Computed values

At the DFT-PBEsol level, RuFeTa₆ (Amm2, no. 38) (1/1 superlattice) shows a transverse speed of sound in a polycrystal of 2.342 km/s and an elastic Debye temperature of 310.0 K.
At the DFT-HSE06 level, rutile GeO2 (P42/mnm) shows a transverse speed of sound in a polycrystal of 4.925 km/s and an elastic Debye temperature of 775.0 K. As measured, GeO2 (P42/mnm) has a transverse speed of sound of 4.9 km/s (rutile, 298 K) and a Debye temperature of 870 K (tetragonal).
According to DFT-r2SCAN, Li₂Eu₂Te₂HF (P4̄m2, no. 115) (1/1 superlattice) has a transverse speed of sound in a polycrystal of 2.136 km/s and an elastic Debye temperature of 254.2 K.
According to DFT-PBEsol, CoFeMn₁₀ (Cmmm, no. 65) (1/1 superlattice) (remark: doubtful) has a transverse speed of sound in a polycrystal of 3.881 km/s and an elastic Debye temperature of 583.8 K.
According to DFT-PBEsol, Sn₂Sb₂O₄ICl (Amm2, no. 38) (remark: doubtful: it relaxed to a cell whose proportions differ from the given one's by over 8%) has a transverse speed of sound in a polycrystal of 2.063 km/s and an elastic Debye temperature of 254.9 K.
According to PET-OMat-S (machine-learned potential), In₄SbAs₂P (Cm, no. 8) (1/1 superlattice) has a transverse speed of sound in a polycrystal of 2.121 km/s and an elastic Debye temperature of 225.2 K.
According to PET-MAD-S 1.6 (machine-learned potential), BSiGeAs (I2₁2₁2₁, no. 24) (1/1 superlattice) has a transverse speed of sound in a polycrystal of 3.883 km/s and an elastic Debye temperature of 496.9 K.
According to PET-OMat-S (machine-learned potential), InAl2GaAs2Sb2 (P1) has a transverse speed of sound in a polycrystal of 2.521 km/s and an elastic Debye temperature of 274.3 K.
According to DFT-HSE06, ordered Pd₂Te₀.₅S₀.₅ (P6̄m2, no. 187) (1/1 superlattice) has a transverse speed of sound in a polycrystal of 1.421 km/s and an elastic Debye temperature of 185.0 K.
At the DFT-r2SCAN level, BiFe₂Sr₂AsN (Cm, no. 8) (1/1 superlattice) (remark: not the ground state; doubtful) shows a transverse speed of sound in a polycrystal of 2.208 km/s and an elastic Debye temperature of 267.8 K.
At the BEEF-vdW level, CaSrRb₂AsP (Pmm2, no. 25) (1/1 superlattice) shows a transverse speed of sound in a polycrystal of 1.786 km/s and an elastic Debye temperature of 177.5 K.
According to DFT-PBEsol, GdCsSeS (P2/m, no. 10) (1/1 superlattice) has a transverse speed of sound in a polycrystal of 2.076 km/s and an elastic Debye temperature of 220.1 K.
According to DFT-PBEsol, Zn₂Rb₂AsP (P6̄m2, no. 187) (1/1 superlattice) has a transverse speed of sound in a polycrystal of 2.451 km/s and an elastic Debye temperature of 270.3 K.
At the DFT-PBEsol level, LaCuAuGaGe (Imm2) (1 + 1 superlattice) shows a transverse speed of sound in a polycrystal of 2.107 km/s and an elastic Debye temperature of 263.0 K.
According to DFT-r2SCAN, MnLi₂Br₂Cl₂ (Pmm2, no. 25) (2/2 superlattice) has a transverse speed of sound in a polycrystal of 2.096 km/s and an elastic Debye temperature of 248.0 K.
At the DFT-PBEsol level, Sr₂SiGeO₆ (Pmma, no. 51) (2/2 superlattice) shows a transverse speed of sound in a polycrystal of 4.867 km/s and an elastic Debye temperature of 733.9 K.
According to DFT-PBEsol, ordered AlSb₀.₅As₀.₅ (P6̄m2, no. 187) (1/1 superlattice) has a transverse speed of sound in a polycrystal of 2.463 km/s and an elastic Debye temperature of 298.9 K.
According to DFT-PBEsol, RbKO2 (Aem2) (1 + 1 superlattice) has a transverse speed of sound in a polycrystal of 2.120 km/s and an elastic Debye temperature of 259.9 K.
At the DFT-PBEsol level, Be8CoIrAl2 (P-4m2) (1 + 1 superlattice) shows a transverse speed of sound in a polycrystal of 5.412 km/s and an elastic Debye temperature of 847.7 K.
According to DFT-PBEsol, Ga₄Se₄TeS (Pmm2, no. 25) (2/2 superlattice) has a transverse speed of sound in a polycrystal of 1.838 km/s and an elastic Debye temperature of 200.5 K.
According to DFT-PBEsol, FeMnNi₂ (P4/mmm, no. 123) (1/1 superlattice) (remark: not the ground state) has a transverse speed of sound in a polycrystal of 3.526 km/s and an elastic Debye temperature of 530.4 K.